Simulation summary

We ran r²SCAN on rhombohedral Ga4InAs2Sb3 (R3m, rhombohedral) (+0.75% [0001] uniaxial strain) and found that its avg. transverse strain εT is -0.142 %. When tetragonal BiTaTi2 (P4/mmm, tetragonal) is calculated with LDA, the DOS near EF (about ±0.2 eV) is 0.723 states/eV per atom and the Fermi velocity averaged over the Fermi surface is 3.495 10⁵ m/s.